Simulation summary

r2SCAN meta-GGA run on monoclinic V2Hf2C3 (No. 12), He interstitial finished: interstitial helium binding energy = -2.75 eV, volume occupied by a single inserted He atom = 4.9 Å³, net cell magnetic moment change ΔM for one added He atom = 0.00 μB